Compound; Space group; Theory; Result
Ti4Nb5In2; #12; r²SCAN; "ε2^inter(3 eV) 18; ε2^inter(5 eV) 11"
Sc3PdAl2; P4/mmm; r²SCAN; "ε2^inter(0.5 eV) 20; ε2^inter(0.75 eV) 37; ε2^inter(1 eV) 32; ε2^inter(1.25 eV) 31; ε2^inter(1.5 eV) 28; ε2^inter(2 eV) 22"
Y2CH2; #164; r²SCAN; "ε2^inter(3 eV) 3.5; ε2^inter(5 eV) 6.8"
C15 HfFe2; Fd-3m; r²SCAN; "ε2^inter(3 eV) 14; ε2^inter(5 eV) 7.8"
Mo4Al3; I4/mmm; r²SCAN; "ε2^inter(0.5 eV) 25; ε2^inter(0.75 eV) 26; ε2^inter(1 eV) 29; ε2^inter(1.25 eV) 28; ε2^inter(1.5 eV) 21; ε2^inter(2 eV) 23"
Fe3Ir; #10; r²SCAN; "ε2^inter(3 eV) 16; ε2^inter(5 eV) 7.4"
LaZn2Al2; #139; r²SCAN; "ε2^inter(3 eV) 17; ε2^inter(5 eV) 7.6"
Y3Cu3Si; C2/m; r²SCAN; "ε2^inter(3 eV) 8.1; ε2^inter(5 eV) 6.8"